Calculated properties

Task: estimate the r2SCAN+rVV10 result for Si₀.₅₈N₀.₄₂ glass (2.717 g/cm3) (remark: a learned potential made the glass).
Answer: Young's modulus 193 GPa, mean coordination 3.58, mean bond length 1.935 Å, formation energy -0.661 eV/atom and pressure -2.5 GPa

Task: estimate the r2SCAN+rVV10 result for amorphous Al84Y16 oxide (remark: a learned potential made the glass).
Answer: density 3.599 g/cm³, Young's modulus 148 GPa, mean coordination of the cations 4.84, mean bond length 1.919 Å and formation energy -3.34 eV/atom

Task: estimate the r2SCAN with HSE06's shift result for amorphous B2O3-P2O5-CaO (molar ratio 47.9:20.2:31.9) (remark: a learned potential made the glass).
Answer: theoretical Tauc gap 7.50 eV and refractive index at 633 nm 1.560

Task: estimate the r2SCAN+rVV10 result for Ta₀.₆₁Nb₀.₃₃W₀.₀₆O₂.₅₃ glass (remark: a learned potential made the glass).
Answer: density 6.133 g/cm³, Young's modulus 76.8 GPa, mean coordination of the cations 5.61, mean bond length 1.953 Å and formation energy -2.90 eV/atom

Q: What does r2SCAN with HSE06's shift give for N₀.₄₁Si₀.₃H₀.₂₉ glass (2.183 g/cm3) (remark: a learned potential made the glass; this method failed a lab check: refractive index)?
A: The refractive index at 633 nm is 1.862.

Task: estimate the DFT-r2SCAN result for Ge₃₈In₅Se₅₇ glass (remark: a learned potential made the glass).
Answer: static dielectric constant 16.8

Task: estimate the DFT-r2SCAN result for Hf₀.₇₇Al₀.₂₃O₁.₈₈₅ glass (remark: a learned potential made the glass).
Answer: static dielectric constant 17.1

Task: estimate the DFT-r2SCAN result for H₀.₄₅Si₀.₄B₀.₁₅ glass (1.785 g/cm3) (remark: a learned potential made the glass).
Answer: static dielectric constant 10.3

Q: What does r2SCAN with HSE06's shift give for Ba₀.₅Ta₀.₅O₁.₇₅ glass (remark: a learned potential made the glass)?
A: The theoretical Tauc gap is 5.27 eV and the refractive index at 633 nm is 1.888.

Task: estimate the DFT-r2SCAN result for C₀.₄₃Si₀.₃₁H₀.₂₆ glass (2.373 g/cm3) (remark: a learned potential made the glass).
Answer: static dielectric constant 8.38

Q: What does r2SCAN+rVV10 give for In₀.₃₅Mg₀.₂₉Sn₀.₂₃Hf₀.₁₃O₁.₅₃₅ glass (remark: a learned potential made the glass)?
A: The density is 6.429 g/cm³, the Young's modulus is 126 GPa, the mean coordination of the cations is 5.63, the mean bond length is 2.101 Å and the formation energy is -2.33 eV/atom.

Task: estimate the DFT-r2SCAN result for Ag₁₀Ge₂₁Se₃₇Si₃₂ glass (remark: a learned potential made the glass).
Answer: static dielectric constant 18.0

Task: estimate the r2SCAN+rVV10 result for Ga₁₀Ge₁₄Se₆₄Si₁₂ glass (remark: a learned potential made the glass).
Answer: density 3.872 g/cm³, Young's modulus 16.8 GPa, mean coordination 2.81, mean bond length 2.363 Å and formation energy -0.366 eV/atom

Q: What does r2SCAN with HSE06's shift give for amorphous Si51B34La15 oxide (remark: a learned potential made the glass)?
A: The refractive index at 633 nm is 1.585.

Task: estimate the DFT-r2SCAN result for In₀.₃₃Al₀.₂₉Sn₀.₂₂Zn₀.₁₆O₁.₅₃ glass (remark: a learned potential made the glass).
Answer: static dielectric constant 13.4

Q: What does r2SCAN+rVV10 give for Si₀.₉₃Al₀.₀₇OxNy glass (N/(N+O) = 0.91) (remark: a learned potential made the glass)?
A: The density is 3.022 g/cm³, the Young's modulus is 249 GPa, the mean coordination of the cations is 4.04, the mean bond length is 1.745 Å and the formation energy is -1.24 eV/atom.

Q: What does DFT-HSE06 give for As₂₇Ge₁₈Se₂₆.₄Te₂₈.₆ glass (remark: a learned potential made the glass)?
A: The theoretical gap without tail states is 1.68 eV.

Q: What does r2SCAN+rVV10 give for amorphous Ag23Ga9Te68 (remark: a learned potential made the glass)?
A: The density is 6.480 g/cm³, the Young's modulus is 32.2 GPa, the mean coordination is 3.78, the mean bond length is 2.826 Å and the formation energy is -0.0392 eV/atom.

Task: estimate the r2SCAN+rVV10 result for Hf₀.₈₂Al₀.₁Mg₀.₀₈OxNy glass (N/(N+O) = 0.15) (remark: a learned potential made the glass).
Answer: density 8.901 g/cm³, Young's modulus 154 GPa, mean coordination of the cations 6.04, mean bond length 2.097 Å and formation energy -3.31 eV/atom

Task: estimate the DFT-HSE06 result for Ge₂₁Se₂₂.₄Si₉Te₄₇.₆ glass (remark: a learned potential made the glass).
Answer: theoretical gap without tail states 1.51 eV

Q: What does r2SCAN+rVV10 give for Hf₀.₅Al₀.₃₇Ta₀.₁₃O₁.₈₈ glass (remark: a learned potential made the glass)?
A: The density is 7.518 g/cm³, the Young's modulus is 142 GPa, the mean coordination of the cations is 5.75, the mean bond length is 2.002 Å and the formation energy is -3.45 eV/atom.

Task: estimate the r2SCAN+rVV10 result for Sb₂₀Se₂₂Si₂₁Te₃₇ glass (remark: a learned potential made the glass).
Answer: density 4.595 g/cm³, Young's modulus 17.5 GPa, mean coordination 2.64, mean bond length 2.579 Å and formation energy -0.108 eV/atom

Task: estimate the r2SCAN+rVV10 result for Hf₀.₅Zr₀.₃₁Si₀.₁₉O₂ glass (remark: a learned potential made the glass).
Answer: density 6.935 g/cm³, Young's modulus 140 GPa, mean coordination of the cations 5.99, mean bond length 2.054 Å and formation energy -3.56 eV/atom

Task: estimate the r2SCAN with HSE06's shift result for Si₀.₆Mg₀.₄OxNy glass (N/(N+O) = 0.46) (remark: a learned potential made the glass).
Answer: theoretical Tauc gap 5.00 eV and refractive index at 633 nm 1.795